DFT results

Within DFT (r2SCAN), cubic Sr₄Te₃ [Pm3̄m, no. 221] is found to have a net magnetization of 0.0 μB per atom.

rhombohedral Hf₃O [R3̄c, no. 167] was studied in Ziman's formula (on r2SCAN's electron-phonon coupling, with PBEsol's spin-orbit correction), where its phonon-limited TCR at 300 K (r2SCAN, including any SOC correction) equals 0.366 % per K.

trigonal BCAO (BaCo₂(AsO₄)₂) [P3̄, no. 147] was studied in PBEsol+DMFT at 600 K with no U on the anions, where its threshold energy hν for an absorption coefficient of 5 per μm (insulator, DMFT) equals 4.0 eV, its DMFT absorption coefficient at 633 nm equals 0.0 per μm, its reflectivity at 633 nm (DMFT) equals 8 %, its paramagnetic-phase gap from DMFT optics equals 2.7 eV and its DMFT-calculated solar absorptivity of the insulator at a film thickness of 200 nm equals 2 %.

tetragonal LaYMn₄Si₄ [P4/mmm, no. 123] was studied in DFT (r2SCAN), where its net magnetization equals 0.0 μB per atom.

Within DFT (r2SCAN), orthorhombic Y₃InS₆ [Cmc2₁, no. 36] is found to have a lattice contribution to the thermal conductivity along a at 300 K (Boltzmann transport, r2SCAN functional) of 2.98 W/(m K), a b-axis lattice thermal conductivity at 300 K from the Boltzmann transport equation with r2SCAN of 2.21 W/(m K), a lattice thermal conductivity along the c axis at 300 K (BTE, r2SCAN) of 3.37 W/(m K), a r2SCAN BTE mean free path Λ_50 at 50% thermal conductivity accumulation at 300 K of 52.8 nm, an isotopically pure average lattice thermal conductivity at 300 K (r2SCAN, BTE) of 2.86 W/(m K) and a 4ph scattering rate Γ_4ph normalised by the total rate for heat-carrying modes at 300 K (BTE with r2SCAN force constants) of 5.3 %.

Ca3AuGe3 [Pmmn] was studied in HSE06 with spin-orbit coupling, where its k-space distance between the Weyl points nearest E_F (HSE06) equals 0.00 Å⁻¹ and its log10 of the conduction electron concentration in cm⁻³ at 300 K (HSE06) equals 21.51.

Within DD-r2SCANH with spin-orbit coupling, monoclinic CaCuInTe₃ [Cm, no. 8] is found to have a minimum direct energy gap less the fundamental gap with the dielectric-dependent hybrid DD-r²SCANH of 0.00 eV.

Within DD-r2SCANH with spin-orbit coupling, monoclinic Ba₃Ge₂As₄ [P2₁/c, no. 14] is found to have a computed bandgap energy of 1.4 eV.

Within phonons alone in r2SCAN, at 300 K, TmSc4Ag5 [P4/mmm] (spin-orbit: if heavy) is found to have a phonon contribution to the electrical resistivity at 300 K of 22.32 micro-ohm cm and an electron MFP at 300 K (r²SCAN, incl. SOC correction if any) of 5.2 nm.

monoclinic Ni₄AlGe₃ [Cm, no. 8] was studied in G₀W₀@r2SCAN, where its τ_e at 2 eV (G₀W₀) equals 9.1 fs, its λ_IMFP of electrons at an energy of 2 eV (G0W0) equals 5.8 nm, its λ_IMFP of electrons at an energy of 5 eV (G0W0) equals 1.8 nm, its inelastic lifetime τ of 2 eV holes in the G0W0 approximation equals 4.5 fs and its hole λ_inel (2 eV, G₀W₀) equals 0.45 nm.

Y2Sc2Hg2O [I4/mmm] was studied in Boltzmann equation in the hybrid HSE06 (remark: without scattering by electrons; metallic, and in good metals electrons carry most of the heat; the lattice part leaves out scattering by electrons, so may be too high), where its lattice thermal conductivity anisotropy ratio κ_max/κ_min at 300 K (BTE, HSE06) equals 2.13, its lowest principal lattice thermal conductivity (LTC) at 300 K from an HSE06 phonon BTE calculation equals 4.06 W/(m K), its direction-averaged lattice thermal conductivity κ_lat at 300 K from the HSE06 phonon BTE equals 7.11 W/(m K) and its directionally averaged HSE06 κ_L at 300 K with 20 nm grains equals 2.58 W/(m K).

Within optB86b-vdW, tetragonal YAgSb₂ [P4/nmm, no. 129] is found to have a net magnetization of 0.0 μB per atom.

Within DFT (r2SCAN), monoclinic indium metaphosphate (InP₃O₉) [Cc, no. 9] is found to have a net magnetization of 0.0 μB per atom.

Within HSEsol, tetragonal ZnBeTe₂ [I4̄2d, no. 122] is found to have a net magnetization of 0.0 μB per atom.

Bi3TeS2 [P-3m1] was studied in r2SCAN+D4, where its ΔH_f equals -0.3 eV atom⁻¹.

Sc5SbTe5 [C2/m] was studied in DFT (r2SCAN), where its electrical resistivity at 300 K equals 36 micro-ohm cm.

Within DFT (r2SCAN), chalcopyrite-type ZGP is found to have a r2SCAN-BTE phonon thermal conductivity at 300 K, maximised over all directions of 41.68 W/(m K) and a r2SCAN gain in phonon thermal conductivity at 300 K with all elements monoisotopic of 8.7 %.

the (100) monoclinic Fe₈In₂Si surface [C2/m, no. 12] was studied in DFT (r2SCAN), where its work function equals 4.2 eV.

orthorhombic SrLaCuSi₃ [Cmmm, no. 65] was studied in DFT (r2SCAN), where its energy width of the hyperbolic regime equals 0.00 eV, its chroma √(a*² + b*²) equals 2, its lightness index L* equals 71, its a* value equals -2, its color coordinate b* equals -1 and its minimum ħω_p over polarizations equals 2.29 eV.

Within DFT (r2SCAN), orthorhombic Mg₂OS [Pmmn, no. 59] is found to have a r2SCAN-BTE phonon thermal conductivity at 300 K, maximised over all directions of 12.04 W/(m K).

Within DFT (r2SCAN), cubic ordered In₀.₁₂₅Ga₀.₈₇₅As [F4̄3m, no. 216] is found to have a r2SCAN-BTE phonon thermal conductivity at 300 K, maximised over all directions of 24.94 W/(m K).

Within hybrid DFT (HSE06), rhombohedral ZnGaAsS [R3m, no. 160] is found to have a highest zone-centre vibrational wavenumber from HSE06, excluding the LO shift of 310 cm-1, a maximum IR mode intensity calculated with HSE06 of 382 km/mol per formula unit, a total IR intensity per unit volume (HSE06) of 12.72 km/mol per Å³ and a fraction of the total IR intensity in the strongest line (HSE06) of 35 %.

orthorhombic KSn₃As₃ [Pnma, no. 62] was studied in r2SCAN+rVV10, where its net magnetization equals 0.0 μB per atom.

Sc2SiS [R-3m] was studied in DFT (r2SCAN), where its computed bandgap energy equals 0.0 eV.